{"formula": "CH₃ adsorbate on non-crystalline Al₂O₃ with an areal density of 7.2 OH groups per nm²", "case": "coverage 0.90 per nm², intact", "xc": "RPBE-D3//r2SCAN+rVV10", "remark": "not checked against measurements; one small patch, and a learned potential made the glass; the surface is metastable, as it has a lower form", "adsorption energy (negative if bound) [eV]": -0.34}
{"formula": "SrTiO₃-based perovskite alloy with 1 Mg on the Ti sublattice and 2 La on the Sr sublattice per 8 formula units", "case": "lowest arrangement found, stress-free, space group P1, pseudocubic axes a ≤ b ≤ c, single domain at 0 K and fixed strain", "xc": "LDA", "remark": "the same calculation in r2SCAN+rVV10 missed its lab check; functionals disagree on how polar it is; the cell is polar, so this may be a frozen ferroelectric's response; omits the quantum motion that keeps real SrTiO3 non-polar", "mean static permittivity": 178, "static permittivity along a": 224, "static permittivity along b": 161, "static permittivity along c": 149}
{"formula": "dissociation of adsorbed Al(C₂H₅)₂(CH₃) into adsorbed Al(C₂H₅)(CH₃) and C₂H₅ on the Al-terminated Al₃Ta(110) surface", "xc": "harmonic transition-state theory on optB88-vdW//rev-vdW-DF2", "remark": "the same calculation in rev-vdW-DF2 missed its lab check on barriers", "log10 of the forward rate constant in s⁻¹ (200 °C)": 10.8, "log10 of the forward rate constant in s⁻¹ (300 °C)": 11.2, "log10 of the forward rate constant in s⁻¹ (400 °C)": 11.5, "log10 of the backward rate constant in s⁻¹ (300 °C, per site at unit coverages)": 10.0, "log10 of the reaction probability per collision from the gas (300 °C)": 0.0}
{"formula": "isolated neutral Be–Ba diatomic system", "case": "lowest electronic state found, spin-unrestricted", "xc": "scalar-relativistic r2SCAN", "expectation value of S² (1.5 Å apart)": 2.25, "expectation value of S² (1.6 Å apart)": 2.31, "expectation value of S² (1.8 Å apart)": 2.11, "expectation value of S² (2 Å apart)": 2.13, "expectation value of S² (2.2 Å apart)": 2.10, "expectation value of S² (2.4 Å apart)": 2.08}
{"formula": "low quartz (SiO₂)", "case": "Sn_Si-Mg_Si, net spin 1 μB at charge -1 and 0 μB at charge -2, in a metastable form at charge -2", "xc": "r2SCAN", "remark": "this method missed its lab check", "transition level above valence band (-1/-2) [eV]": 2.60, "transition level below conduction band (-1/-2) [eV]": 4.00}
{"formula": "nitrided SiO2 on Si(001)", "case": "N atom (bonded to 2 Si at 1.62 to 1.63 Å with an angle of 130°; 0.0 Å from the defect's centre; 1.8 Å into the amorphous SiO2 from the interface) at an N dangling bond (backed by two Si) (charge -1; 1.8 Å into the amorphous SiO2 from the interface) in a stack", "xc": "HSE06 ΔSCF", "remark": "atoms' shifts narrowly missed their lab check; one small model of the interface", "core-level N 1s binding-energy shift (relative to the same atom without the defect) [eV]": -3.43}
{"formula": "gas-phase dissociation Cu(OEt) → Cu + OEt", "xc": "PBE0-D3(BJ)//ωB97X-D3(BJ)", "remark": "not checked against measurements; a structure keeps a stray imaginary mode", "bond dissociation energy at 0 K [eV]": 2.26}
{"formula": "a regular O atom near the interface of amorphous HfO2 on amorphous InGaZn4O7", "case": "0.9 Å into the amorphous InGaZn4O7 from interface 2, total charge +1, reaction: O-H → H on another O, sought towards the channel's middle", "xc": "HSE06", "remark": "one path at one site in one model; not checked against measurements", "forward barrier [eV]": 0.15, "reverse barrier [eV]": 0.37, "reaction energy (final less initial state) [eV]": -0.23}
{"formula": "the aqueous cleavage of the Si-C bond of Si(NH2)3-CH2SiH3 (a cluster model of SiCN) by HF2⁻", "case": "3 further explicit waters, etchant at 1 mol/L, associative path", "xc": "ωB97M-V/SMD//B3LYP-D4", "remark": "this method missed its lab check; the change with temperature is unreliable; probably overstates the barrier, as another protonated group would leave first", "Gibbs energy barrier at 80 °C (largest rise from the reactants or any minimum reached first, even off the path) [kJ/mol]": 117.3, "log10 of the Eyring rate per bond in s⁻¹ (80 °C, 1 mol/L of etchant)": -4.5}
{"formula": "a-InGaZnO₄ obtained at a quenching rate of 270 K ps⁻¹", "case": "O atom (bonded to 3 Ga; 1.82 Å from the defect) at interstitial H (charge -1; as a hydroxyl; nearest metals Ga at 2.2 Å, Ga at 2.3 Å, Ga at 2.6 Å, Zn at 2.7 Å and Ga at 2.8 Å)", "xc": "HSE06 on r2SCAN geometries", "remark": "such values missed their lab check; a learned potential made the glass; metals trap two of the electrons, and in HSE06 such forms are almost never as stable as charge +1; includes a lasting rearrangement of the glass", "quadrupole coupling C_Q of ¹⁷O [MHz]": 4.44}
{"formula": "IrSi", "sg": "Pnma", "case": "free-standing 1.11 nm thick (100) film, 12 atomic layers, both faces Si-terminated and cut 1.00 Å above the next Ir layer", "xc": "r2SCAN", "density of states at the Fermi level [states/(eV atom)]": 0.482}
{"formula": "gas-phase dissociative electron attachment e⁻ + nPrOH → CH3CH2CH2O⁻ + H", "case": "parent molecule: 1-propanol", "xc": "r2SCAN-D4//ωB97X-D3(BJ)", "remark": "not checked against measurements", "thermochemical threshold energy at 0 K [eV]": 2.55}
{"formula": "Hf₂Si₂O₅N₂ in non-crystalline form", "case": "reaction Si-N + H2O → Si-OH + H-N of one molecule with one Si-N bond, at one 1.69 Å bond picked as typical, with the attacked Si bonded to 3 O and 1 N, and the leaving N to 2 Si and 1 Hf at angles of 121° and 139° to the bond", "xc": "rev-vdW-DF2 on r2SCAN+rVV10 geometries", "remark": "barely checked against measurements; a learned potential made the glass; other bonds change too; probably about 0.2 eV too low, to judge by coupled cluster on molecules; the search is unsure in glasses with a metal; includes the molecule's move from another atom, where it may react more easily; the attacked bond doesn't fully break", "activation barrier (from the molecule's lowest state beside the bond) [eV]": 2.19}
{"formula": "substitutional N on the O site in amorphous In-Ga-O (In:Ga = 1:5)", "case": "at an O site originally bonded to Ga at 1.85 Å, Ga at 1.86 Å, In at 2.18 Å, Fermi level at the conduction band minimum, against ½N2 and ½O2", "xc": "HSE06", "remark": "a learned potential made the glass; not checked against measurements, and a related check on crystals missed; one site in one model", "formation energy (charge +1) [eV]": 5.12, "formation energy (charge -1) [eV]": 3.88}
{"formula": "the aqueous cleavage of the Ga-P bond of Ga(OH)2(H2O)-PH2 (a cluster model of GaP) by acid hydrolysis with H3O⁺", "case": "2 further explicit waters, etchant at 1 mol/L, hydrolysis", "xc": "B3LYP-D4/C-PCM", "remark": "this method missed its lab check; the metal has fewer neighbors than in many solids, so may react far more easily than its film; the metal may hold too few waters; ωB97M-V's barriers on metals are below measured ones", "Gibbs energy rise at 25 °C (between the two points that set ωB97M-V's barrier) [kJ/mol]": 61.9}
{"formula": "free-standing (001) slab of polar orthorhombic (Pca21) Hf₀.₅Zr₀.₅O₂ with 6 cation layers", "case": "polar axis c, Hf and Zr in alternate planes, with 2 HF taken up on each face per 26 Å² cell, faces named by its polarization as cut", "xc": "r2SCAN+rVV10", "remark": "not checked against measurements", "energy of the crystal that it was cut from relative to the bulk monoclinic (P21/c) phase [meV per cation]": 39.3}